Computed values

We ran HSE06 on r²SCAN geometries on an O atom (bonded to 4 In; 3.78 Å from the defect) at interstitial H (charge +1; as a hydroxyl; nearest metals Ga at 2.3 Å, In at 2.7 Å, In at 2.7 Å, In at 2.9 Å and In at 2.9 Å) in amorphous In-Ga-Zn oxide (In:Ga:Zn = 3:1:2) (remark: such values missed their lab check; a learned potential made the glass; includes a lasting rearrangement of the glass) and found that its nuclear quadrupole coupling constant C_Q of ¹⁷O is 2.80 MHz.
We ran HSE06 on r²SCAN geometries on an O atom (bonded to 2 In and 2 Zn; 3.36 Å from the defect) at an O vacancy with one H 3.7 Å away (charge -1; as H on metal; the missing O was bonded to 1 In and 2 Zn; the metals nearest to the vacant site are In at 1.7 Å, Zn at 1.8 Å, Zn at 1.9 Å, Zn at 2.5 Å and Zn at 3.2 Å) in reduced-density amorphous InGaZnO4 (ρ = 5.24 g cm⁻³) (remark: such values missed their lab check; a learned potential made the glass; metals trap two of the electrons, and in HSE06 such forms are almost never as stable as charge +1) and found that its nuclear quadrupole coupling constant C_Q of ¹⁷O is 1.98 MHz.
When an O atom (bonded to 1 In, 1 Ga and 2 Zn; 2.81 Å from the defect) at an O vacancy (charge 0; the missing O was bonded to 1 Ga and 2 Zn; nearest metals Ga at 1.5 Å, Zn at 1.7 Å, Zn at 2.2 Å, Zn at 3.1 Å and Zn at 3.2 Å) in amorphous InGaZnO_x (In/Ga/Zn molar ratio 1/1/4) is calculated with LAK on r²SCAN geometries (remark: such values missed their lab check; a learned potential made the glass; the sign means little, as η is near 1), the nuclear quadrupole coupling constant C_Q of ¹⁷O is -2.65 MHz.
We ran HSE06 on r²SCAN geometries on an O atom (bonded to 1 In and 2 Ga; 2.72 Å from the defect) at interstitial H (charge -1; as a hydroxyl; nearest metals Ga at 2.4 Å, Ga at 2.5 Å, Ga at 2.5 Å, In at 2.9 Å and Ga at 3.2 Å) in non-crystalline In-Ga oxide of metal composition In:Ga = 1:2 (remark: such values missed their lab check; a learned potential made the glass; metals trap two of the electrons, and in HSE06 such forms are almost never as stable as charge +1) and found that its nuclear quadrupole coupling constant C_Q of ¹⁷O is -6.35 MHz.
When an O atom (bonded to 3 In and 1 Zn at 1.99 to 2.23 Å) in non-crystalline In-Zn oxide of metal composition In:Zn = 5:1 (defect-free quenched configuration #3) is calculated with LAK on r²SCAN geometries (remark: such values missed their lab check; a learned potential made the glass), the nuclear quadrupole coupling constant C_Q of ¹⁷O is 1.83 MHz.
When an O atom (bonded to 2 In and 2 Zn at 2.01 to 2.16 Å) in amorphous InGaZnO_x (In/Ga/Zn molar ratio 5/1/6) (defect-free quenched configuration #7) is calculated with LAK on r²SCAN geometries (remark: such values missed their lab check; a learned potential made the glass), the nuclear quadrupole coupling constant C_Q of ¹⁷O is -1.95 MHz.
We ran DFT-r2SCAN on an O atom (bonded to 2 Ga and 1 Zn; 2.86 Å from the defect) at interstitial H (charge -1; as a hydroxyl; nearest metals Ga at 2.3 Å, Zn at 2.4 Å, Zn at 2.6 Å, Zn at 2.7 Å and Zn at 3.0 Å) in non-crystalline Ga-Zn oxide of metal composition Ga:Zn = 1:2 (remark: such values missed their lab check; a learned potential made the glass; metals trap two of the electrons, and in HSE06 such forms are almost never as stable as charge +1; includes a lasting rearrangement of the glass) and found that its nuclear quadrupole coupling constant C_Q of ¹⁷O is 5.42 MHz and its asymmetry parameter of the nuclear quadrupole interaction is 0.39.
When an O atom (bonded to 1 In and 2 Ga; 3.25 Å from the defect) at an O vacancy with one H 2.1 Å away (charge -1; as H on metal; the missing O was bonded to 2 In and 1 Ga; the metals nearest to the vacant site are Ga at 1.5 Å, In at 1.7 Å, In at 2.3 Å, Ga at 3.8 Å and In at 3.9 Å) in amorphous InGaZnO_x (In/Ga/Zn molar ratio 2/1/1) is calculated with DFT-r2SCAN (remark: such values missed their lab check; a learned potential made the glass; metals trap two of the electrons, and in HSE06 such forms are almost never as stable as charge +1), the nuclear quadrupole coupling constant C_Q of ¹⁷O is 4.88 MHz and the asymmetry parameter of the nuclear quadrupole interaction is 0.61.
When an O atom (bonded to 3 Ga; 2.71 Å from the defect) at an O vacancy holding two H (charge 0; as two H on metals; the missing O was bonded to 2 Ga and 1 Zn; nearest metals Ga at 1.7 Å, Ga at 1.9 Å, Zn at 2.0 Å, Zn at 3.0 Å and Ga at 3.1 Å) in non-crystalline Ga-Zn oxide of metal composition Ga:Zn = 2:1 is calculated with LAK on r²SCAN geometries (remark: such values missed their lab check; a learned potential made the glass), the nuclear quadrupole coupling constant C_Q of ¹⁷O is 4.91 MHz.
When an O atom (neighbours Ga at 1.87 Å (which has 4 O), Ga at 1.91 Å (4 O), In at 2.33 Å (6 O), In at 2.37 Å (7 O); 3.96 Å from the defect) at an O vacancy (charge 0; the missing O was bonded to 3 In and 1 Ga; nearest metals In at 2.0 Å, In at 2.1 Å, In at 2.1 Å, Ga at 2.3 Å and Ga at 4.0 Å) in non-crystalline In-Ga oxide of metal composition In:Ga = 2:1 is calculated with DFT-r2SCAN (remark: such values missed their lab check; a learned potential made the glass; it may ionize in a larger cell), the nuclear quadrupole coupling constant C_Q of ¹⁷O is -3.99 MHz and the asymmetry parameter of the nuclear quadrupole interaction is 0.13.
We ran DFT-r2SCAN on an O atom (bonded to 2 In and 1 Ga; 3.69 Å from the defect) at an O vacancy (charge +2; the missing O was bonded to 2 In and 1 Ga; nearest metals Ga at 2.1 Å, In at 2.4 Å, In at 2.4 Å, Zn at 2.9 Å and In at 3.5 Å) in amorphous InGaZnO_x (In/Ga/Zn molar ratio 10/1/1) (remark: such values missed their lab check; a learned potential made the glass) and found that its nuclear quadrupole coupling constant C_Q of ¹⁷O is 5.81 MHz and its asymmetry parameter of the nuclear quadrupole interaction is 0.37.
When an O atom (bonded to 2 Ga and 1 Zn; 3.24 Å from the defect) at interstitial H (charge -1; as a hydroxyl; nearest metals Zn at 2.4 Å, In at 2.6 Å, Ga at 2.6 Å, Ga at 2.6 Å and Zn at 2.7 Å) in amorphous In-Ga-Zn oxide (In:Ga:Zn = 1:3:6) is calculated with HSE06 on r²SCAN geometries (remark: such values missed their lab check; a learned potential made the glass; metals trap two of the electrons, and in HSE06 such forms are almost never as stable as charge +1), the nuclear quadrupole coupling constant C_Q of ¹⁷O is 5.87 MHz.
We ran LAK on r²SCAN geometries on an O atom (bonded to 2 In and 2 Zn; 2.87 Å from the defect) (the lower in coupling of 2 such) at an O vacancy holding one H (charge -1; as H on metal; the missing O was bonded to 2 In and 2 Zn; nearest metals Zn at 1.9 Å, In at 2.1 Å, Zn at 2.4 Å, In at 2.5 Å and Zn at 2.9 Å) in amorphous In-Zn oxide (In:Zn = 1:2) (remark: such values missed their lab check; a learned potential made the glass; it may ionize in a larger cell; metals trap two of the electrons, and in HSE06 such forms are almost never as stable as charge +1; includes a lasting rearrangement of the glass) and found that its nuclear quadrupole coupling constant C_Q of ¹⁷O is -2.31 MHz.
When an O atom (bonded to 2 In, 1 Ga and 1 Zn; to 2 In and 1 Ga without the defect; 3.28 Å from the defect) at an O vacancy (charge 0; the missing O was bonded to 2 In, 1 Ga and 1 Zn; nearest metals Zn at 1.5 Å, Ga at 1.7 Å, In at 2.2 Å, In at 2.7 Å and In at 3.2 Å) in amorphous InGaZnO_x (In/Ga/Zn molar ratio 3/2/1) is calculated with HSE06 on r²SCAN geometries (remark: such values missed their lab check; a learned potential made the glass), the nuclear quadrupole coupling constant C_Q of ¹⁷O is 3.76 MHz.
We ran DFT-r2SCAN on an O atom (bonded to 1 In, 1 Ga and 1 Zn; 3.48 Å from the defect) at an O vacancy holding one H (charge -1; as H on metal; the missing O was bonded to 3 Ga; nearest metals Ga at 1.5 Å, Ga at 2.1 Å, Ga at 2.4 Å, Ga at 3.7 Å and Ga at 3.8 Å) in amorphous InGaZnO_x (In/Ga/Zn molar ratio 1/4/1) (remark: such values missed their lab check; a learned potential made the glass; metals trap two of the electrons, and in HSE06 such forms are almost never as stable as charge +1; the sign means little, as η is near 1) and found that its nuclear quadrupole coupling constant C_Q of ¹⁷O is -4.04 MHz and its asymmetry parameter of the nuclear quadrupole interaction is 0.95.
When an O atom (of a hydroxyl; neighbours Zn at 1.98 Å (which has 5 O), Zn at 2.19 Å (5 O), In at 2.28 Å (4 O); H at 0.976 Å; 0.98 Å from the defect) at interstitial H (charge -1; as a hydroxyl; nearest metals Zn at 2.5 Å, Zn at 2.7 Å, In at 2.7 Å, In at 3.0 Å and In at 3.0 Å) in non-crystalline In-Zn oxide of metal composition In:Zn = 2:1 is calculated with DFT-r2SCAN (remark: such values missed their lab check; a learned potential made the glass; the structure isn't a minimum in HSE06; it may ionize in a larger cell; metals trap two of the electrons, and in HSE06 such forms are almost never as stable as charge +1; includes a lasting rearrangement of the glass), the nuclear quadrupole coupling constant C_Q of ¹⁷O is -5.71 MHz and the asymmetry parameter of the nuclear quadrupole interaction is 0.23.
We ran LAK on r²SCAN geometries on an O atom (bonded to 4 Ga; 2.86 Å from the defect) at an O vacancy holding one H (charge +1; as H on metal; the missing O was bonded to 3 Ga; nearest metals Ga at 1.8 Å, Ga at 2.0 Å, Ga at 2.1 Å, Ga at 3.1 Å and Ga at 3.6 Å) in non-crystalline In-Ga oxide of metal composition In:Ga = 1:5 (remark: such values missed their lab check; a learned potential made the glass) and found that its nuclear quadrupole coupling constant C_Q of ¹⁷O is -4.86 MHz.
When an O atom (bonded to 1 In, 1 Ga and 2 Zn; 3.21 Å from the defect) at an O vacancy (charge 0; the missing O was bonded to 2 In and 2 Zn; nearest metals Zn at 1.6 Å, Zn at 1.7 Å, In at 2.0 Å, In at 2.3 Å and Ga at 3.3 Å) in amorphous InGaZnO_x (In/Ga/Zn molar ratio 5/1/3) is calculated with HSE06 on r²SCAN geometries (remark: such values missed their lab check; a learned potential made the glass; the structure isn't a minimum in HSE06), the nuclear quadrupole coupling constant C_Q of ¹⁷O is -2.99 MHz.
When an O atom (bonded to 3 In and 1 Zn; 3.92 Å from the defect) at interstitial H (charge +1; as a hydroxyl; nearest metals In at 2.4 Å, Zn at 2.4 Å, In at 2.7 Å, Zn at 2.7 Å and In at 2.7 Å) in non-crystalline In-Zn oxide of metal composition In:Zn = 1:1 is calculated with LAK on r²SCAN geometries (remark: such values missed their lab check; a learned potential made the glass), the nuclear quadrupole coupling constant C_Q of ¹⁷O is 2.00 MHz.
We ran LAK on r²SCAN geometries on an O atom (bonded to 1 In and 2 Ga at 1.83 to 2.09 Å) in amorphous InGaZnO_x (In/Ga/Zn molar ratio 2/1/2) (defect-free quenched configuration #5) (remark: such values missed their lab check; a learned potential made the glass) and found that its nuclear quadrupole coupling constant C_Q of ¹⁷O is 5.16 MHz.
When an O atom (bonded to 4 In; 3.17 Å from the defect) at interstitial H (charge -1; as H on metal; nearest metals In at 1.9 Å, In at 2.7 Å, In at 2.9 Å, In at 3.1 Å and In at 3.2 Å) in In2O3 (amorphous) is calculated with LAK on r²SCAN geometries (remark: such values missed their lab check; a learned potential made the glass; usually not the lowest form at this charge), the nuclear quadrupole coupling constant C_Q of ¹⁷O is -1.70 MHz.
When an O atom (bonded to 3 Ga; 2.75 Å from the defect) at interstitial H (charge -1; as H on metal; nearest metals In at 1.9 Å, Ga at 1.9 Å, Zn at 2.0 Å, Ga at 3.1 Å and Ga at 3.3 Å) in amorphous InGaZnO_x (In/Ga/Zn molar ratio 1/3/2) is calculated with DFT-r2SCAN (remark: such values missed their lab check; a learned potential made the glass; usually not the lowest form at this charge), the nuclear quadrupole coupling constant C_Q of ¹⁷O is 5.85 MHz and the asymmetry parameter of the nuclear quadrupole interaction is 0.39.
We ran DFT-r2SCAN on an O atom (bonded to 2 In and 1 Ga; 3.07 Å from the defect) at interstitial H (charge -1; as a hydroxyl; nearest metals Ga at 2.6 Å, In at 2.6 Å, In at 2.6 Å, Ga at 3.1 Å and In at 3.2 Å) in non-crystalline In-Ga oxide of metal composition In:Ga = 1:1 (remark: such values missed their lab check; a learned potential made the glass; it may ionize in a larger cell; metals trap two of the electrons, and in HSE06 such forms are almost never as stable as charge +1; includes a lasting rearrangement of the glass) and found that its nuclear quadrupole coupling constant C_Q of ¹⁷O is 5.38 MHz and its asymmetry parameter of the nuclear quadrupole interaction is 0.07.
When an O atom (bonded to 1 In and 2 Ga; 2.86 Å from the defect) at interstitial H (charge -1; as a hydroxyl; nearest metals Zn at 2.4 Å, In at 2.5 Å, In at 2.5 Å, Ga at 2.7 Å and Ga at 2.7 Å) in amorphous In-Ga-Zn oxide (In:Ga:Zn = 2:3:1) is calculated with HSE06 on r²SCAN geometries (remark: such values missed their lab check; a learned potential made the glass; metals trap two of the electrons, and in HSE06 such forms are almost never as stable as charge +1), the nuclear quadrupole coupling constant C_Q of ¹⁷O is 5.71 MHz.
We ran HSE06 on r²SCAN geometries on an O atom (bonded to 2 In and 2 Zn; 2.59 Å from the defect) at an O vacancy (charge 0; the missing O was bonded to 2 In and 2 Zn; nearest metals In at 1.6 Å, In at 1.8 Å, Zn at 2.3 Å, Zn at 2.5 Å and Zn at 3.2 Å) in amorphous InGaZnO_x (In/Ga/Zn molar ratio 3/1/1) (remark: such values missed their lab check; a learned potential made the glass; includes a lasting rearrangement of the glass) and found that its nuclear quadrupole coupling constant C_Q of ¹⁷O is -2.08 MHz.
When an O atom (bonded to 1 Ga and 3 Zn at 1.82 to 2.11 Å) in non-crystalline Ga-Zn oxide of metal composition Ga:Zn = 1:1 (defect-free quenched configuration #5) is calculated with r²SCAN with semicore states (remark: such values missed their lab check; a learned potential made the glass), the nuclear quadrupole coupling constant C_Q of ¹⁷O is -2.59 MHz.
When an O atom (bonded to 1 In, 1 Ga and 2 Zn; to 1 In, 1 Ga and 1 Zn without the defect; 2.73 Å from the defect) at interstitial H (charge -1; as H on metal; nearest metals Ga at 1.6 Å, Zn at 1.9 Å, Zn at 3.1 Å, In at 3.2 Å and In at 3.3 Å) in amorphous InGaZnO_x (In/Ga/Zn molar ratio 2/1/3) is calculated with DFT-r2SCAN (remark: such values missed their lab check; a learned potential made the glass; usually not the lowest form at this charge; includes a lasting rearrangement of the glass), the nuclear quadrupole coupling constant C_Q of ¹⁷O is -2.54 MHz and the asymmetry parameter of the nuclear quadrupole interaction is 0.88.
When an O atom (bonded to 1 In and 2 Ga; 3.98 Å from the defect) at interstitial H (charge -1; as a hydroxyl; nearest metals Ga at 2.4 Å, Zn at 2.6 Å, In at 3.0 Å, Ga at 3.1 Å and Ga at 3.5 Å) in amorphous InGaZnO_x (In/Ga/Zn molar ratio 1/2/1) is calculated with LAK on r²SCAN geometries (remark: such values missed their lab check; a learned potential made the glass; it may ionize in a larger cell; metals trap two of the electrons, and in HSE06 such forms are almost never as stable as charge +1), the nuclear quadrupole coupling constant C_Q of ¹⁷O is -4.80 MHz.
When an O atom (bonded to 4 Zn; 2.65 Å from the defect) at interstitial H (charge -1; as H on metal; nearest metals Zn at 1.7 Å, Zn at 1.7 Å, Zn at 2.2 Å, Zn at 2.8 Å and Zn at 3.4 Å) in non-crystalline Ga-Zn oxide of metal composition Ga:Zn = 1:5 is calculated with HSE06 on r²SCAN geometries (remark: such values missed their lab check; a learned potential made the glass; usually not the lowest form at this charge), the nuclear quadrupole coupling constant C_Q of ¹⁷O is -2.09 MHz.